Simulation summary

missing oxygen atom in a low-density amorphous InGaZnO4 network of 4.75 g/cm³, EF at CBM, ½O2 as reference state, 168-atom structure no. 6 by HSE06 (relaxed in HSE06) (remark: a learned potential made the glass; not checked against measurements) → minimum formation energy among the sites for charge +2 2.93 eV, minimum formation energy among the sites for charge 0 2.43 eV